The B_O defect in MgO (magnesium oxide) was studied in DD-RSH-CAM, where its off-center displacement of B (charge state +5) equals 1.79 Å and its off-center displacement of B (charge state +4) equals 1.80 Å.